Computed values

When the etch reaction CaF2(s) + HCOOH(g) → CaF(HCOO)(g) + HF(g) of bulk CaF$_2$ crystal (space group Fm-3m) is calculated with HSE06-D3(BJ)//r2SCAN+rVV10 (remark: only r2SCAN+rVV10 has a lab check's verdict), the overall reaction energy per atom removed is 4.11 eV. We ran PBEsol at r2SCAN's lattice on Si on Ge's site next to Si on Ge's site in alpha-quartz GeO2 (space group P3121) (charge 0, C1 symmetry) and found that its ⟨d(Si–O)⟩ over 4 neighbours of the defect's second Si atom is 1.635 Å and its mean Si–O distance (one Si of the defect pair to 4 O neighbours) is 1.635 Å. When Ge-Ge bond cleavage in Ge(OH)F$_2$-GeH$_3$ (a cluster model of germanium) by HF$_2$⁻ in aqueous solution (plus 3 explicit H2O, etchant conc. 1 M, proceeding associatively) is calculated with ωB97M-V/SMD//B3LYP-D4 (remark: this method missed its lab check; B3LYP-D4 and ωB97M-V disagree, so the saddle may be misplaced; ωB97M-V's barriers for Ge and SiGe are far above those from measured etch rates), the gas-phase electronic energy term in the Gibbs free energy barrier ΔG‡ at 25 °C is -2.8 kJ/mol, the solvation part of ΔG$_{act}$ (continuum model, T = 25 °C) is 65.6 kJ/mol, the contribution of the zero-point energy change to the free energy of activation at 25 °C is 12.3 kJ/mol, the thermal correction to ΔH‡ at 25 °C (ZPE not included) is -3.7 kJ/mol and the ΔG‡ − ΔH‡ at 25 °C (entropic term, −TΔS‡) is 62.9 kJ/mol. We ran rev-vdW-DF2//r2SCAN+rVV10 on the removal of one surface atom as NO(g) on initially bare cubic TaN(100), after adsorbing 10.4 O per nm² (0.77 nm² cell) (remark: not checked against measurements; a lower structure may exist; a rebuilt layer, which a real surface needn't reach; an upper bound; r2SCAN+rVV10's magnetism here may be an artefact; the slab may be too thin; the starting surface has a lower form) and found that its removal energy at the easiest site found, with any ligands taken from the surface is 7.83 eV. We ran HSE06-D3(BJ)//r2SCAN+rVV10 on the etch step (*N)2SiF2 + Cl(g) → (*N)SiClF2 + *N• (Cl• breaking the Si-N back bond, from the Si side; once the site has reacted with 1 HF; the site also has a dative bond to *NH2) on β-Si3N4(0001) with 6.0 F and 6.0 NH per nm² (1.50 nm² cell) (remark: this method missed its lab check on barriers; any barrier to the etchant's arrival is left out; other bonds change too; semilocal DFT tends to lower or remove radicals' barriers; the saddle covers only a later part of the step; the saddle covers only part of the step; the saddle may be that of another motion) and found that its reverse activation energy is 0.56 eV. When Fe on Al's site in GaAlSb2 (space group P-4m2) (an ordered alloy) is calculated with DD-RSH-CAM (remark: this method missed its lab check), the max. stable charge state q is 0.00 e and the lowest thermodynamically stable charge state is -1 e. We ran ωB97M-V/SMD//B3LYP-D4 on the aqueous oxidation of the Si-H bond of SiH(CH3)2-H (a cluster model of hydrogen-rich SiC or SiCO) by peracetic acid (3 extra explicit waters, c(etchant) = 1 mol/L, oxidation in one step) (remark: this method missed its lab check; B3LYP-D4 and ωB97M-V disagree, so the saddle may be misplaced; probably too high, as this functional overestimates saddles with a long O-O bond) and found that its maximum Gibbs energy rise from the reactants or any minimum to a later transition state at 25 °C is 136.7 kJ/mol, its log10 of the Eyring rate constant per bond (s⁻¹) at 25 °C and 1 M etchant is -11.2 and its common logarithm of the per-bond second-order rate constant k$_2$ in L mol⁻¹ s⁻¹ (Eyring theory, 25 °C, infinite dilution) is -11.2. We ran rev-vdW-DF2 on the band of the N-C stretch of CH2 bonded to C and N (mixed with the N-C stretch of CH3 bonded to N; 3 modes per cell) at the reacting site after the step Si-H* + Hf(NEtMe)4 → Si-Hf(NEtMe)3* + HNEtMe on fully H-covered Si(111) surface (one terminal H per first-layer Si) (cell area 1.2 nm²) (remark: not checked against measurements; the product may have lower forms) and found that its surface-normal component of the infrared intensity per cell is 9.9 km/mol.